First-principles data

PBEsol+D3(BJ) predicts that the neutral Mg vacancy (V_Mg) in olivine-type magnesium thioaluminate (28-site supercell) (remark: doubtful: the moment doesn't fit the electron count, so bands are partly filled on this k-mesh) has a net magnetic moment of the simulation cell (spin only) of 1.186 μB and a largest on-site spin moment of 0.175 μB.
optB88-vdW predicts that a Bi-on-Te substitution (Bi_Te) (site 3 of 4) in triclinic MoTe4Br (P-1) (site fraction 1/16) (remark: doubtful) has a net magnetic moment of the simulation cell (spin only) of 0.437 μB and a largest on-site spin moment of 0.153 μB.
GGA-PBEsol gives In substituting for Ca in BaCaW2O8 (I-4) (1 in 4) a net magnetic moment of the simulation cell (spin only) of 1 μB and a largest on-site spin moment of 0.274 μB.
PBE+D3(BJ) gives N substituting for O in ZrO2 (P-3m1) (8.33% N) a net magnetic moment of the simulation cell (spin only) of 1 μB and a largest on-site spin moment of 0.494 μB.
vdW-DF2 gives an In-on-Sn substitution (In_Sn) (site 2 of 3) in monoclinic MgSnO2 (Pm) (site fraction 1/6) a net magnetic moment of the simulation cell (spin only) of 0.905 μB and a largest on-site spin moment of 0.264 μB.
GGA-PBEsol gives a Ga-on-Zn substitution (Ga_Zn) (site 1 of 2) in rhombohedral MgZnTe2 (R3m) (site fraction 1/8) (remark: doubtful: the moment doesn't fit the electron count, so bands are partly filled on this k-mesh) a net magnetic moment of the simulation cell (spin only) of 0.650 μB and a largest on-site spin moment of 0.140 μB.
WC predicts that the neutral Ba vacancy (V_Ba) in rhombohedral Ba2LaTaO6 (R-3) (40-site supercell) has a net magnetic moment of the simulation cell (spin only) of 1.999 μB and a largest on-site spin moment of 0.189 μB.
revTPSS gives the neutral Cr vacancy (V_Cr) in cadmium chromium selenide spinel (28-site supercell) a net magnetic moment of the simulation cell (spin only) of 18 μB and a largest on-site spin moment of 3.038 μB.
SCAN gives a Cd-on-In substitution (Cd_In) (site 1 of 2) in rhombohedral In2AlGaS6 (R3) (site fraction 1/6) (remark: doubtful) a net magnetic moment of the simulation cell (spin only) of 0.986 μB.
GGA-PBEsol predicts that an Al-on-Hf substitution (Al_Hf) (6-fold site) in cubic Hf5SiN8 (F-43m) (20% Al-doped) (remark: doubtful: the moment doesn't fit the electron count, so bands are partly filled on this k-mesh) has a net magnetic moment of the simulation cell (spin only) of 0.826 μB and a largest on-site spin moment of 0.089 μB.
GGA-PBE predicts that the neutral Cd vacancy (V_Cd) in orthorhombic CdZnO2 (Pmm2) (+1% biaxial strain in the (100) plane of the ordered structure, 32-atom supercell) has a net magnetic moment of the simulation cell (spin only) of 1.91 μB and a largest on-site spin moment of 0.259 μB.
r²SCAN+D3(BJ) gives a Sb-on-Pd substitution (Sb_Pd) in tetragonal K2PdBr4 (potassium tetrabromopalladate(II)) (P4/mmm) (12.5% Sb-doped) a net magnetic moment of the simulation cell (spin only) of 1 μB and a largest on-site spin moment of 0.579 μB.
PBE+D3(BJ) gives Cl substituting for S (site 2 of 2) in SnPtS2Se2 (P3m1) (1 in 8) (remark: doubtful) a net magnetic moment of the simulation cell (spin only) of 0.298 μB and a largest on-site spin moment of 0.027 μB.
WC gives a Cd-on-In substitution (Cd_In) in cubic LiSrIn3P4 (P-43m) (16.7% Cd-doped) (remark: doubtful: a missing or small moment may come from starting with too little spin, or none) a net magnetic moment of the simulation cell (spin only) of 0.000 μB and a largest on-site spin moment of 0.000 μB.
SCAN gives a neutral Al interstitial (Al_i) in rhombohedral ScAlN2 (R3m) (28-site supercell) a net magnetic moment of the simulation cell (spin only) of 0.925 μB and a largest on-site spin moment of 0.203 μB.
PBE+D3(BJ) gives a Br-on-Se substitution (Br_Se) (site 1 of 2) in trigonal Ga2SeS (P3m1) (site fraction 1/8) (remark: doubtful: the moment doesn't fit the electron count, so bands are partly filled on this k-mesh) a net magnetic moment of the simulation cell (spin only) of 0.559 μB and a largest on-site spin moment of 0.031 μB.
GGA-PBEsol gives Mg substituting for Al (site 1 of 3) in InAlN2 (P3m1) (1 in 9) (remark: doubtful) a net magnetic moment of the simulation cell (spin only) of 0.244 μB and a largest on-site spin moment of 0.030 μB.
PBEsol+U predicts that a neutral Zn-on-Ti antisite in Zn2TiO4 (P4122) (28-atom cell) (remark: doubtful) has a net magnetic moment of the simulation cell (spin only) of 0.000 μB.
GGA-PBEsol predicts that Pb substituting for In (site 2 of 2) in In2GaAl2N5 (R3m) (1 in 6) (remark: doubtful) has a net magnetic moment of the simulation cell (spin only) of 0.442 μB and a largest on-site spin moment of 0.111 μB.
PBE+D3 gives N substituting for O (site 2 of 10) in MgGe2O5 (Pc) (1 in 20) a net magnetic moment of the simulation cell (spin only) of 1 μB and a largest on-site spin moment of 0.808 μB.
AM05 predicts that Cu substituting for Zn (site 5 of 5) in Mg2Zn5O7 (R3m) (1 in 15) has a net magnetic moment of the simulation cell (spin only) of 1 μB and a largest on-site spin moment of 0.546 μB.
mBJ predicts that a C-on-N substitution (C_N) (site 1 of 2) in hexagonal BN (boron nitride) (P-6m2) (4.17% C-doped) has a net magnetic moment of the simulation cell (spin only) of 1 μB and a largest on-site spin moment of 0.343 μB.
GGA-PBE predicts that Sn substituting for As in Li2NbAsO6 (R3) (1 in 4) has a net magnetic moment of the simulation cell (spin only) of 1 μB and a largest on-site spin moment of 0.126 μB.
GGA-PBEsol gives a S-on-Cl substitution (S_Cl) (site 4 of 4) in tetragonal Ba2Zr6BCl17 (I4/m) (site fraction 1/17) (remark: doubtful) a net magnetic moment of the simulation cell (spin only) of 1 μB and a largest on-site spin moment of 0.139 μB.
HSE06 hybrid DFT predicts that a P-on-O substitution (P_O) (site 3 of 8) in trigonal CdZn3O4 (P3m1) (site fraction 1/24) has a net magnetic moment of the simulation cell (spin only) of 1 μB and a largest on-site spin moment of 0.296 μB.
SCAN gives a C-on-N substitution (C_N) (site 1 of 2) in β-silicon nitride (site fraction 1/16) a net magnetic moment of the simulation cell (spin only) of 1 μB and a largest on-site spin moment of 0.392 μB.
PBE+D3(BJ) gives a S-on-As substitution (S_As) in WZ aluminum arsenide (site fraction 1/18) (remark: doubtful) a net magnetic moment of the simulation cell (spin only) of 0.005 μB and a largest on-site spin moment of 0.000 μB.
GGA-PBEsol gives a Mn-on-Cd substitution (Mn_Cd) in hexagonal cadmium telluride (doped with 25% manganese and biaxially strained by +1.6% in the (0001) plane) a net magnetic moment of the simulation cell (spin only) of 5 μB and a largest on-site spin moment of 4.273 μB.
r2SCAN meta-GGA gives the neutral N vacancy (V_N) in wurtzite aluminum nitride (36-site supercell) a net magnetic moment of the simulation cell (spin only) of 0.999 μB and a largest on-site spin moment of 0.052 μB.
GGA-PBEsol predicts that a N-on-O substitution (N_O) (2-fold site) in orthorhombic TiO2 (titanium dioxide) (Pnma) (site fraction 1/16) (remark: doubtful) has a net magnetic moment of the simulation cell (spin only) of 1 μB.
GGA-PBEsol predicts that In substituting for Mg (site 1 of 2) in MgS (P63mc) (1 in 16) (remark: doubtful: the moment doesn't fit the electron count, so bands are partly filled on this k-mesh) has a net magnetic moment of the simulation cell (spin only) of 0.556 μB and a largest on-site spin moment of 0.109 μB.
PBEsol+U gives a neutral Cl vacancy in H4FeO2Cl2 (C2/m) (36-atom cell) a net magnetic moment of the simulation cell (spin only) of 15 μB and a largest on-site spin moment of 3.780 μB.